## β-Si3N4 in #176, P_{Si}, charge 0, spin 1/2, about C1 symmetry, nucleus: Si with 4 N at 1.72 to 1.74 Å, 3.13 Å from the atom with the most spin
HSE results
remark: this charge is never the stable one; the isotropic part lacks core polarization
²⁹Si principal hyperfine coupling constant (smallest in magnitude): -89.7 MHz
median-magnitude eigenvalue of A(²⁹Si): -90.1 MHz
²⁹Si principal hyperfine coupling constant of largest magnitude: -106 MHz

## diamond cubic Si in Fd-3m, Mn on Si's site, charge +1, spin 1, about Td symmetry, nucleus: Si with 3 Si at 2.35 Å and 1 Mn at 2.49 Å, 2.49 Å from the atom with the most spin, mean of 4 alike
HSE results
remark: may be spin-contaminated; the isotropic part lacks core polarization
²⁹Si principal hyperfine coupling constant (smallest in magnitude): 39.6 MHz
median-magnitude eigenvalue of A(²⁹Si): 39.6 MHz
²⁹Si principal hyperfine coupling constant of largest magnitude: 87.7 MHz

## β-SiC, C_{i}, 3C polytype, charge +1, spin 1/2, about D2 symmetry, nucleus: Si with 4 C at 1.87 to 1.90 Å, 3.08 Å from the atom with the most spin, mean of 4 alike
HSE results
remark: the isotropic part lacks core polarization
²⁹Si principal hyperfine coupling constant (smallest in magnitude): -3.20 MHz
median-magnitude eigenvalue of A(²⁹Si): -3.27 MHz
²⁹Si principal hyperfine coupling constant of largest magnitude: -4.43 MHz

## quartz (SiO2) in #154, O_{i}–O_{i} center, charge -1, spin 1/2, about C1 symmetry, nucleus: Si with 4 O at 1.61 to 1.62 Å, 2.92 Å from the atom with the most spin
HSE results
remark: the isotropic part lacks core polarization
²⁹Si principal hyperfine coupling constant (smallest in magnitude): 0.04 MHz
median-magnitude eigenvalue of A(²⁹Si): 1.76 MHz
²⁹Si principal hyperfine coupling constant of largest magnitude: 1.78 MHz

## Si2N2O in Cmc21, vacancy of N, charge -2, spin 1/2, about C1 symmetry, nucleus: Si with 1 O at 1.64 Å and 3 N at 1.68 to 1.75 Å, 3.24 Å from the atom with the most spin
HSE results
remark: the isotropic part lacks core polarization
²⁹Si principal hyperfine coupling constant (smallest in magnitude): -58.0 MHz
median-magnitude eigenvalue of A(²⁹Si): -58.1 MHz
²⁹Si principal hyperfine coupling constant of largest magnitude: -66.8 MHz

## zinc blende SiGe, v_{Ge}–F_{i} center, an ordered alloy, charge -1, spin 1, about Cs symmetry, nucleus: Si with 4 Ge at 2.40 to 2.41 Å, 2.41 Å from the atom with the most spin, mean of 2 alike
HSE results
remark: the isotropic part lacks core polarization
²⁹Si principal hyperfine coupling constant (smallest in magnitude): -7.26 MHz
median-magnitude eigenvalue of A(²⁹Si): -8.23 MHz
²⁹Si principal hyperfine coupling constant of largest magnitude: -15.5 MHz